formula & space group & system & measured & method & result \\
\hline
ordered Sn$_{0.25}$Ge$_{0.75}$ & R3m & - & - & DFT-LDA & density of states within about 0.2 eV of the Fermi level 0.073 states/eV per atom \\
Nb2Se3Te & - & sheet, +1% biaxial strain in its plane & - & DFT (PBE) & density of states within about 0.2 eV of the Fermi level 0.859 states/eV per atom; energy relative to the unstrained cell 1.837 meV/atom; mean in-plane stress, positive in tension 1.007 N/m \\
CuPt-type GaAs$_{0.5}$Sb$_{0.5}$ & - & (0001) in-plane biaxial strain of -2.25%, no out-of-plane cell relaxation & - & r2SCAN meta-GGA & density of states within about 0.2 eV of the Fermi level 0.008 states/eV per atom; energy relative to the unstrained cell 13.60 meV/atom; mean in-plane stress, positive in tension -3.825 GPa \\
ordered Ga$_{1.5}$Al$_{0.5}$NP & P3m1 & (11$\bar{2}$0)-plane biaxial strain: +2% & - & DFT (PBEsol) & density of states within about 0.2 eV of the Fermi level 0.091 states/eV per atom; energy relative to the unstrained cell 7.695 meV/atom; mean in-plane stress, positive in tension 4.109 GPa \\
MnNi$_6$Al & P4/mmm & - & - & DFT (PBE) & density of states within about 0.2 eV of the Fermi level 0.887 states/eV per atom; spin polarisation near the Fermi level -24.52 %; largest spin moment on one atom 3.201 μB \\
ordered Sn$_{0.25}$Si$_{0.75}$ & R$\bar{3}$m & in the GeSi$_3$ lattice & - & DFT-LDA & density of states within about 0.2 eV of the Fermi level 0.415 states/eV per atom; mean Fermi velocity 9.050 10⁵ m/s \\
InPbTe & R-3m & - & - & LDA (VWN) & density of states within about 0.2 eV of the Fermi level 0.226 states/eV per atom \\
TiWCr$_2$C$_2$ & P4mm & uniaxial strain ∥ [110]: +1.5% & - & DFT-LDA & density of states within about 0.2 eV of the Fermi level 0.606 states/eV per atom \\
lanthanum cobaltite & Imma & (010)-plane biaxial strain: -3% & - & r2SCAN meta-GGA & density of states within about 0.2 eV of the Fermi level 0.212 states/eV per atom; spin polarisation near the Fermi level -14.71 %; largest spin moment on one atom 1.412 μB \\
SnTe2 & - & sheet & - & PBEsol+D3 & density of states within about 0.2 eV of the Fermi level 0.484 states/eV per atom \\
potassium & Im$\bar{3}$m & P = 4 GPa & K (bcc, Im-3m) at ambient pressure: plasma energy = 3.72 eV (optical) & r2SCAN meta-GGA & density of states within about 0.2 eV of the Fermi level 0.630 states/eV per atom; mean Fermi velocity 8.504 10⁵ m/s; Drude plasma energy (mean over directions) 4.924 eV; resistivity times mean free path, ρλ (mean over directions) 16.74 10⁻¹⁶ Ω m² \\
hexagonal FeTe & P63/mmc & +0.5% uniaxial strain along [0001] & unstrained FeTe (P4/nmm): ordered moment = 2 μB (for Fe, approximate, slightly off-stoichiometric) & r2SCAN meta-GGA & density of states within about 0.2 eV of the Fermi level 0.828 states/eV per atom; mean Fermi velocity 3.385 10⁵ m/s; spin polarisation near the Fermi level -37.70 %; largest spin moment on one atom 2.218 μB \\